Computed values

| Compound | Case | Method | Remark | Net s spin on the atom (in its PAW sphere) [electrons] | Net p spin on the atom (in its PAW sphere) [electrons] | Net d spin on the atom (in its PAW sphere) [electrons] |
|---|---|---|---|---|---|---|
| glassy InGaZnO4 | Zn atom (neighbours O at 1.87, 1.91, 1.94 and 2.09 Å; nearest metal Zn at 3.07 Å; 3.91 Å from the defect) at interstitial H (charge 0; as H on metal; nearest metals Zn at 1.7 Å, Ga at 2.4 Å, In at 2.7 Å, Zn at 2.8 Å and Ga at 2.9 Å) | HSE06 on r2SCAN geometries | a learned potential made the glass; the structure isn't a minimum in HSE06; this form is never the stable one in HSE06 | -0.001 | 0.003 | 0.005 |